Simulation summary

We ran OFR2 on a neutral Nb vacancy in TiNb2Ge6 (space group C222) (36-atom cell) and found that its DOS near EF (about ±0.4 eV) is 0.370 states/eV per atom.